DFT results

At the DD-PBE0 on HSE06 geometries level, a Li_{Ga}-Fe_{Ga} pair in GaN (charge 0, spin 5/2, about C1 symmetry, nucleus: Li with 4 N at 1.93 to 2.30 Å, part of the defect, 3.17 Å from the atom with the most spin) (remark: the ground state is unsure; may be spin-contaminated; the sign means little, as η is near 1) shows a quadrupole coupling eQVzz/h of ⁷Li of 0.29 MHz.